Simulation summary

formula, symmetry, case, method, calculated minimum vertical band gap [eV]
CdHgZn2Te4, P-42m, -, CAM-B3LYP, 3.520
KNaMg2Si4O10F2, C2/m, -3% uniaxial strain along [100], AM05, 5.517
MgZn2S3, P63mc, -, HSE06, 3.595
LiK2BiCl6, R3, -, LDA (VWN), 3.866